Calculated properties

crystal & symmetry & system & expt. & theory & net magnetic moment [μB/atom] \\
\hline
CoPtCu & P3m1 & -0.8% biaxial strain in the (0001) plane & - & DFT (PBE) & 0.6 \\
NaMnNO4 & Pnma & - & - & r2SCAN meta-GGA & 0.0 \\
Mn-Pt-Ni compound Mn2PtNi5 & Pmmm & uniaxial [100] strain of +2% & - & r2SCAN meta-GGA & 1.4 \\
Sr4V3O10 (strontium vanadium oxide) & I4/mmm & +1% biaxial strain parallel to (001) & - & DFT (PBE) & 0.0 \\
Hf3VO8 & Pmm2 & - & - & WC & 0.1 \\
RuFeNiAl & F-43m & - & - & DFT (PBEsol) & 1.0 \\
Cr-Fe-Pt-Ni compound CrFePtNi & Pmm2 & - & - & DFT (PBEsol) & 0.0 \\
Rb2Ni3ZrF12 & R-3m & - & - & PBE+U & 0.1 \\
Er-Ga compound ErGa3 & Pm-3m & - & - & DFT (PBEsol) & 0.6 \\
BaPbFeBiO6 & F-43m & - & - & DFT (PBE) & 0.3 \\
CeCu2Ge2 & I4/mmm & - & - & r2SCAN meta-GGA & 0.2 \\
FeB (iron boride) & Pnma & uniaxial [010] strain of -1.2% & unstrained FeB (FeB type, Pnma): saturation moment per atom 0.56 μB (bulk magnetic measurements) & WC & 0.6 \\
Nb2TiVO8 (niobium titanium vanadium oxide) & Pmmm & - & - & AM05 & 0.2 \\
FeTaP2I2 & P-6m2 & - & - & PBE+D3(BJ) & 0.2 \\
Rb3AgMnO4 (rubidium silver manganese oxide) & C2/c & - & - & r2SCAN meta-GGA & 0.0 \\
MoVSSe3 & P3m1 & +1% biaxial strain in the (0001) plane & - & r2SCAN+rVV10 & 0.2 \\